Relaxed structures from a DFT study of interstitial Li at the Ga core of the 90° Shockley partial in GaAs (F-43m)

They can include metastable forms and reference structures, such as a clean host or a free molecule. Learned potentials proposed many of the starting structures, and made any amorphous part.

The defect in the dipole's cell (As288Ga288Li, charge -1), relaxed in r2SCAN:
577
Lattice="19.6274 -19.6999 0.0151 21.968 19.6999 -0.0305 0 0 16.0337" pbc="T T T"
As 20.438 -16.825 0.038
Ga 22.721 -15.992 0.029
As 15.679 -13.534 0.026
As 22.625 -13.535 0.016
Ga 17.998 -12.714 0.023
Ga 24.903 -12.673 0.004
As 10.979 -10.255 0.03
As 17.968 -10.252 0.016
Ga 13.312 -9.427 0.008
Ga 20.287 -9.436 0.009
As 20.322 -6.976 0.007
Ga 15.706 -6.151 0.007
Ga 29.511 -6.193 -0.002
Ga 8.589 -6.131 0.029
As 36.228 -3.784 -0.008
As 8.48 -3.672 0.027
As 15.838 -3.691 0.011
Ga 3.811 -2.871 0.036
Ga 18.197 -2.87 0
As 18.539 -0.424 0.007
As 38.249 -0.434 -0.004
As 35.451 2.82 0.021
As 21.148 2.877 -0.009
Ga 30.608 3.602 0.043
Ga 37.758 3.703 0.012
Ga 16.652 3.763 0.001
As 30.606 6.095 0.014
As 16.713 6.195 -0.004
As 23.587 6.163 -0.007
Ga 19.009 7.002 -0.006
Ga 25.921 6.97 -0.004
Ga 32.942 6.95 0.004
As 19.022 9.447 0
As 25.948 9.433 -0.001
Ga 14.432 10.215 0.009
Ga 21.323 10.265 -0.003
Ga 28.274 10.252 0.008
As 14.406 12.649 0.041
As 21.282 12.716 0.003
As 28.242 12.719 0
Ga 16.689 13.479 -0.01
Ga 23.584 13.538 0
As 23.479 15.992 0.003
Ga 18.852 16.801 -0.001
As 3.481 -0.418 0.114
Ga 1.152 0.42 0.078
Ga 7.868 0.423 0.055
Ga 31.886 -3.013 0.154
Ga 13.928 0.639 0.305
As 32.448 -0.624 0.625
Ga 11.643 0.605 1.307
As 34.696 -0.606 1.786
As 12.238 -3.577 1.87
As 28.76 -0.47 1.89
Ga 24.33 0.424 1.922
As 10.977 2.929 1.891
Ga 8.702 7.015 1.945
As 16.982 -16.821 2.041
Ga 19.282 -15.989 2.039
As 19.167 -13.535 2.026
As 26.045 -13.503 1.992
Ga 14.467 -12.753 2.029
Ga 21.47 -12.715 2.018
As 14.464 -10.266 2.02
As 21.437 -10.26 2.011
As 28.305 -10.257 1.982
Ga 30.616 -9.504 1.99
Ga 9.816 -9.397 2.037
Ga 16.797 -9.44 2.022
Ga 23.738 -9.431 2.005
As 30.604 -7.082 1.99
As 16.838 -6.969 2.026
As 23.766 -6.98 1.999
As 9.825 -6.902 2.027
Ga 19.175 -6.154 2.012
Ga 26.073 -6.171 1.988
Ga 12.172 -6.062 1.958
As 5.025 -3.675 2.045
As 19.304 -3.693 2.016
As 26.164 -3.716 1.977
Ga 35.104 -3.022 2.011
Ga 21.643 -2.857 1.992
Ga 28.472 -2.927 1.978
Ga 14.681 -2.811 1.987
As 21.97 -0.409 1.981
Ga 17.511 0.425 2.035
Ga 39.272 0.423 2.021
As 4.24 2.872 2.016
As 17.724 2.878 2.003
As 24.643 2.871 1.977
Ga 34.153 3.558 2.014
Ga 20.03 3.709 2
Ga 27.025 3.656 1.981
Ga 6.487 3.759 1.974
Ga 13.217 3.828 1.971
As 27.094 6.131 1.992
As 34.1 6.067 2.004
As 13.274 6.243 1.995
As 20.131 6.163 2
Ga 29.442 6.937 2.025
Ga 15.579 6.994 2.003
Ga 22.444 6.988 2
As 15.582 9.425 2.012
As 22.474 9.445 2.004
As 29.463 9.427 2.011
Ga 17.87 10.254 2.007
Ga 24.79 10.267 2.004
As 17.825 12.699 2.013
As 24.762 12.728 2.007
Ga 20.112 13.527 2.006
Ga 27.079 13.563 2.012
As 20 15.978 2.008
Ga 22.279 16.814 2.003
As 21.966 19.272 2.017
Ga 32.893 -6.304 2.087
Ga 7.34 -2.795 2.083
As 15.224 -0.402 2.078
Ga 4.664 0.426 2.095
As 31.705 2.761 2.099
As 32.856 -3.882 2.18
As 7.051 -0.338 2.214
Ga 31.03 0.367 2.328
As 11.762 -0.365 3.635
Ga 11.182 -2.753 3.928
Ga 27.663 0.379 3.892
Ga 9.861 3.801 3.928
As 9.85 6.23 3.937
As 20.436 -16.828 4.041
Ga 22.724 -15.997 4.036
As 15.67 -13.549 4.031
As 22.614 -13.546 4.022
Ga 17.99 -12.725 4.027
Ga 24.903 -12.721 4.01
As 10.98 -10.267 4.034
As 17.966 -10.264 4.021
As 24.861 -10.276 4.006
Ga 27.156 -9.478 3.992
Ga 13.301 -9.396 4.016
Ga 20.283 -9.444 4.014
As 20.322 -6.985 4.01
As 27.153 -7.047 3.993
As 13.321 -6.903 3.995
Ga 29.463 -6.331 3.993
Ga 22.635 -6.155 4
Ga 15.677 -6.113 4.026
Ga 8.67 -6.008 4.039
As 29.453 -3.921 3.967
As 22.752 -3.7 3.992
As 15.775 -3.644 4.034
As 8.699 -3.498 4.043
Ga 3.779 -2.879 4.036
Ga 25.069 -2.876 3.978
Ga 18.16 -2.847 4.016
As 3.444 -0.424 4.036
As 25.348 -0.425 3.96
As 38.07 -0.432 3.96
Ga 1.117 0.415 4.031
Ga 20.875 0.424 4.018
Ga 35.675 0.394 3.977
As 28.155 2.814 4.007
As 35.408 2.848 4.012
As 14.291 2.876 3.957
As 21.161 2.875 3.998
As 7.579 2.998 3.995
Ga 16.587 3.695 4.001
Ga 23.499 3.7 3.988
Ga 37.742 3.687 4.003
As 16.684 6.147 4.007
As 23.602 6.162 3.997
Ga 32.941 6.935 4.016
Ga 12.139 7.021 3.997
Ga 18.984 6.975 4.005
Ga 25.937 6.979 3.996
As 12.129 9.443 3.998
As 19.007 9.427 4.01
As 25.973 9.451 4.002
Ga 14.439 10.201 4.025
Ga 21.308 10.256 4.008
Ga 28.304 10.292 4.011
As 21.266 12.709 4.012
As 28.307 12.779 4.008
Ga 16.676 13.505 4.024
Ga 23.568 13.531 4.008
As 23.452 15.985 4.008
Ga 18.832 16.817 4.005
As 36.208 -3.748 4.056
As 18.525 -0.404 4.075
Ga 14.055 0.406 4.055
Ga 30.575 3.609 4.096
As 30.595 6.097 4.054
As 14.416 12.622 4.058
Ga 31.674 -3.05 4.171
Ga 8.079 0.613 4.3
As 31.146 -0.646 4.59
Ga 10.316 0.607 5.33
As 28.874 -0.641 5.744
As 10.949 2.927 5.909
As 16.948 -16.83 6.044
Ga 19.257 -16.006 6.04
As 19.152 -13.547 6.034
As 26.042 -13.506 6.026
Ga 14.501 -12.713 6.036
Ga 21.458 -12.728 6.027
As 21.423 -10.272 6.02
As 28.304 -10.267 5.994
As 14.481 -10.239 6.017
Ga 30.606 -9.483 6.016
Ga 9.818 -9.403 6.039
Ga 16.81 -9.429 6.023
Ga 23.724 -9.447 6.007
As 30.592 -7.063 6.02
As 16.85 -6.967 6.014
As 23.745 -6.998 6.006
As 9.827 -6.907 6.038
Ga 19.183 -6.154 6.013
Ga 26.051 -6.206 5.998
Ga 12.17 -6.057 6.017
As 26.111 -3.761 5.988
As 5 -3.704 6.027
As 19.313 -3.698 6.006
As 12.227 -3.566 6.016
Ga 28.413 -3.039 5.956
Ga 21.651 -2.864 6.001
Ga 35.033 -2.9 6.046
Ga 7.301 -2.813 6.024
As 21.985 -0.418 6.01
As 34.717 -0.448 6.022
Ga 24.31 0.429 5.988
Ga 39.21 0.408 5.997
As 4.233 2.875 6.025
As 17.701 2.87 6.008
As 24.629 2.876 5.999
Ga 13.236 3.725 5.969
Ga 20.022 3.694 5.999
Ga 26.993 3.684 5.99
Ga 6.494 3.757 6.022
As 34.151 6.143 6.021
As 13.261 6.17 5.987
As 20.127 6.152 6.005
As 27.084 6.15 6.007
Ga 8.706 7 5.957
Ga 15.558 6.973 6.012
Ga 22.442 6.976 6.001
Ga 29.43 6.961 6.042
As 15.573 9.411 6.03
As 22.471 9.434 6.007
As 29.459 9.442 6.023
Ga 17.862 10.248 6.014
Ga 24.787 10.253 6.006
As 17.821 12.695 6.025
As 24.751 12.712 6.006
Ga 20.104 13.539 6.013
Ga 27.065 13.541 6.004
As 19.992 15.993 6.014
Ga 22.274 16.826 6.01
As 21.956 19.284 5.998
Ga 32.887 -6.282 6.065
As 32.834 -3.865 6.121
Ga 14.636 -2.782 6.06
As 6.755 -0.402 6.096
Ga 4.474 0.413 6.067
Ga 17.33 0.427 6.069
As 31.889 2.838 6.099
Ga 34.228 3.672 6.054
As 14.935 -0.332 6.198
Ga 32.392 0.428 6.348
As 10.2 -0.387 7.642
Ga 10.809 -2.775 7.918
As 25.499 -0.428 7.93
Ga 27.905 0.392 7.87
Ga 9.871 3.779 7.923
As 20.425 -16.831 8.044
Ga 22.71 -16.001 8.036
As 15.672 -13.543 8.044
As 22.614 -13.546 8.03
Ga 17.989 -12.72 8.041
Ga 24.893 -12.688 8.016
As 10.981 -10.262 8.048
As 17.964 -10.256 8.032
As 24.861 -10.25 8.014
Ga 27.163 -9.46 7.997
Ga 13.31 -9.422 8.026
Ga 20.282 -9.439 8.026
As 20.319 -6.979 8.022
As 27.166 -7.025 8.005
As 13.351 -6.944 8
Ga 22.636 -6.154 8.014
Ga 29.464 -6.249 8.019
Ga 8.592 -6.121 8.04
Ga 15.699 -6.144 8.021
As 29.479 -3.826 7.995
As 8.502 -3.662 8.041
As 15.83 -3.686 8.012
As 22.759 -3.695 8.009
As 36.184 -3.734 8.045
Ga 3.805 -2.869 8.041
Ga 18.191 -2.867 8.015
Ga 25.083 -2.867 7.997
As 18.536 -0.423 8.013
As 38.159 -0.43 8.026
Ga 20.861 0.424 7.996
As 28.194 2.84 7.969
As 35.428 2.807 8.041
As 7.63 2.884 8.002
As 21.148 2.873 8.007
As 14.366 3.009 8.005
Ga 23.486 3.703 8.003
Ga 37.73 3.69 8.031
Ga 16.65 3.763 8.011
As 30.606 6.095 8.04
As 9.843 6.209 7.958
As 16.714 6.195 8.016
As 23.589 6.16 8.01
Ga 32.945 6.94 8.034
Ga 12.14 6.991 7.987
Ga 19.008 7.004 8.009
Ga 25.922 6.969 8.014
As 12.133 9.418 7.994
As 19.022 9.448 8.016
As 25.95 9.432 8.016
Ga 14.427 10.228 8.031
Ga 21.321 10.27 8.01
Ga 28.276 10.253 8.028
As 21.277 12.722 8.012
As 28.246 12.72 8.017
Ga 16.661 13.524 8.021
Ga 23.58 13.542 8.011
As 23.472 15.996 8.008
Ga 18.818 16.817 8.018
Ga 31.742 -3.003 8.121
As 3.453 -0.418 8.102
Ga 35.796 0.328 8.103
Ga 1.111 0.411 8.053
Ga 7.91 0.407 8.071
Ga 30.603 3.602 8.078
As 14.391 12.661 8.066
Ga 13.91 0.628 8.283
As 32.216 -0.686 8.438
Ga 11.659 0.641 9.289
As 12.238 -3.567 9.874
Ga 24.336 0.419 9.944
As 10.97 2.941 9.915
Ga 19.27 -15.995 10.049
As 19.166 -13.539 10.04
As 26.043 -13.502 10.005
Ga 21.467 -12.72 10.032
As 14.465 -10.266 10.037
As 21.433 -10.264 10.027
As 28.307 -10.255 9.998
Ga 30.618 -9.495 10.01
Ga 16.798 -9.44 10.038
Ga 23.733 -9.436 10.022
As 30.609 -7.074 10.008
As 16.839 -6.969 10.037
As 23.759 -6.986 10.019
As 9.826 -6.901 10.039
Ga 19.176 -6.155 10.029
Ga 26.064 -6.18 10.009
Ga 12.171 -6.055 9.967
As 19.307 -3.694 10.028
As 26.152 -3.727 10.006
Ga 21.647 -2.858 10.012
Ga 28.457 -2.936 9.999
Ga 14.681 -2.816 9.992
As 28.752 -0.484 9.954
As 21.973 -0.41 9.996
Ga 17.508 0.422 10.04
Ga 39.287 0.413 10.019
As 4.232 2.872 10.025
As 17.723 2.876 10.014
As 24.646 2.868 9.996
Ga 20.03 3.707 10.013
Ga 27.027 3.656 10.001
Ga 6.48 3.761 9.974
Ga 13.213 3.832 9.979
As 27.096 6.131 10.011
As 34.106 6.052 10.031
As 13.274 6.247 10.013
As 20.132 6.161 10.013
Ga 8.701 7.018 9.957
Ga 15.577 7.001 10.018
Ga 22.443 6.989 10.013
As 15.58 9.433 10.03
As 22.473 9.446 10.016
As 29.465 9.424 10.032
Ga 17.868 10.262 10.018
Ga 24.789 10.269 10.018
As 17.823 12.706 10.019
As 24.759 12.73 10.018
Ga 20.11 13.534 10.016
Ga 27.076 13.565 10.023
As 20 15.98 10.011
Ga 22.278 16.815 10.009
As 21.978 19.271 10.015
As 16.973 -16.828 10.054
Ga 14.466 -12.756 10.051
Ga 9.818 -9.398 10.053
Ga 32.883 -6.229 10.099
As 32.853 -3.807 10.144
As 5.022 -3.674 10.054
Ga 7.338 -2.797 10.082
Ga 35.089 -2.832 10.057
As 15.219 -0.408 10.069
As 34.633 -0.445 10.089
Ga 4.639 0.425 10.088
As 31.729 2.73 10.108
Ga 34.179 3.532 10.059
Ga 29.447 6.931 10.051
As 7.022 -0.343 10.206
Ga 31.063 0.323 10.282
As 11.743 -0.352 11.664
Ga 11.166 -2.766 11.925
Ga 27.65 0.386 11.919
Ga 35.949 0.38 11.923
Ga 9.851 3.817 11.941
Ga 22.72 -15.996 12.048
As 15.688 -13.538 12.049
As 22.616 -13.545 12.037
Ga 18.001 -12.716 12.044
Ga 24.904 -12.718 12.024
As 17.973 -10.257 12.038
As 24.864 -10.273 12.022
Ga 27.16 -9.473 12.007
Ga 13.301 -9.397 12.032
Ga 20.289 -9.44 12.032
As 20.325 -6.983 12.028
As 27.159 -7.043 12.011
As 13.323 -6.9 12.005
Ga 29.468 -6.318 12.007
Ga 22.638 -6.154 12.021
Ga 15.683 -6.123 12.041
Ga 8.668 -6.011 12.047
As 29.472 -3.909 11.987
As 15.788 -3.654 12.034
As 22.756 -3.7 12.016
As 36.235 -3.74 12.029
Ga 3.778 -2.879 12.046
Ga 18.171 -2.853 12.031
Ga 25.073 -2.879 12.008
As 3.449 -0.423 12.046
As 25.343 -0.428 11.99
Ga 1.129 0.417 12.034
Ga 14.084 0.419 12.042
Ga 20.88 0.427 12.029
As 28.16 2.814 12.025
As 14.29 2.883 11.97
As 21.162 2.877 12.012
As 7.564 3.016 12.008
Ga 16.59 3.699 12.007
Ga 23.5 3.703 12.002
Ga 37.754 3.701 12.026
As 16.684 6.149 12.02
As 9.847 6.243 11.955
As 23.601 6.165 12.011
Ga 32.946 6.931 12.031
Ga 12.14 7.027 12.014
Ga 18.986 6.974 12.016
Ga 25.936 6.983 12.01
As 19.009 9.425 12.017
As 12.132 9.451 12.017
As 25.972 9.455 12.017
Ga 14.438 10.226 12.037
Ga 21.31 10.256 12.02
Ga 28.304 10.294 12.026
As 21.269 12.709 12.021
As 28.304 12.782 12.022
Ga 16.686 13.52 12.029
Ga 23.569 13.532 12.02
As 23.454 15.985 12.017
Ga 18.867 16.817 12.027
As 20.433 -16.827 12.053
As 10.98 -10.268 12.051
As 8.689 -3.498 12.054
As 18.53 -0.408 12.078
As 38.275 -0.429 12.059
As 35.457 2.83 12.056
Ga 30.598 3.57 12.105
As 30.606 6.073 12.075
As 14.418 12.653 12.059
Ga 31.7 -3.036 12.164
Ga 7.998 0.624 12.287
As 31.235 -0.634 12.64
Ga 10.221 0.654 13.302
As 28.917 -0.607 13.752
As 10.937 2.935 13.925
As 26.042 -13.496 14.044
Ga 14.508 -12.709 14.048
Ga 21.469 -12.72 14.045
As 21.433 -10.264 14.038
As 28.311 -10.254 14.012
As 14.484 -10.237 14.033
Ga 30.613 -9.469 14.035
Ga 16.814 -9.43 14.04
Ga 23.734 -9.438 14.025
As 16.854 -6.968 14.032
As 23.758 -6.989 14.025
As 30.61 -7.043 14.034
Ga 19.187 -6.156 14.031
Ga 26.066 -6.193 14.016
Ga 12.175 -6.091 14.038
As 4.993 -3.703 14.043
As 19.315 -3.699 14.025
As 26.145 -3.749 14.013
As 12.228 -3.572 14.032
Ga 28.449 -2.999 13.969
Ga 21.652 -2.863 14.02
Ga 35.102 -2.916 14.026
Ga 7.294 -2.817 14.036
As 34.887 -0.454 13.95
As 21.976 -0.416 14.027
Ga 24.294 0.437 14.002
Ga 39.364 0.428 14.041
As 4.227 2.879 14.043
As 17.704 2.889 14.022
As 24.627 2.881 14.014
Ga 13.234 3.72 13.985
Ga 20.031 3.701 14.015
Ga 26.993 3.692 14
Ga 6.484 3.767 14.04
As 34.157 6.149 14.04
As 13.259 6.166 14.003
As 20.127 6.158 14.02
As 27.083 6.156 14.021
Ga 8.707 7.01 13.978
Ga 15.557 6.973 14.024
Ga 22.443 6.98 14.016
Ga 29.433 6.957 14.049
As 15.573 9.412 14.037
As 22.47 9.437 14.022
As 29.459 9.442 14.036
Ga 17.868 10.237 14.023
Ga 24.787 10.254 14.022
As 17.836 12.68 14.022
As 24.75 12.714 14.023
Ga 20.119 13.528 14.031
Ga 27.063 13.542 14.02
As 20.019 15.978 14.032
Ga 22.297 16.82 14.033
As 22.06 19.284 14.05
As 16.976 -16.824 14.068
Ga 19.275 -15.994 14.063
As 19.166 -13.537 14.052
Ga 9.819 -9.403 14.052
As 9.822 -6.904 14.053
Ga 32.907 -6.264 14.08
As 32.88 -3.836 14.126
Ga 14.69 -2.815 14.07
As 6.738 -0.405 14.113
Ga 4.456 0.417 14.089
Ga 17.396 0.45 14.081
As 31.932 2.804 14.128
Ga 34.262 3.681 14.053
As 14.981 -0.335 14.211
Li 12.391 -0.797 14.262
Ga 32.625 0.414 14.354
As 10.175 -0.398 15.666
As 25.485 -0.42 15.939
Ga 27.884 0.404 15.852
Ga 9.871 3.782 15.948
As 24.879 -10.231 16.032
Ga 27.184 -9.431 16.016
As 27.204 -6.987 16.022
As 13.356 -6.947 16.024
Ga 22.64 -6.152 16.03
As 22.762 -3.693 16.025
As 29.568 -3.741 16.014
Ga 25.085 -2.861 16.006
Ga 10.784 -2.815 15.974
Ga 20.862 0.429 16.015
Ga 35.938 0.373 15.954
As 28.193 2.847 15.978
As 7.626 2.895 16.02
As 14.366 3.01 16.023
Ga 23.485 3.708 16.018
As 9.841 6.211 15.977
Ga 12.14 6.988 16.004
As 12.135 9.415 16.009
